crystal  symmetry  functional  magnetic moment [μB per atom]
Li2Sn2TeSe2  R-3m  r²SCANh  0.00
BiSbS3  Pnma  r²SCAN+D4  0.00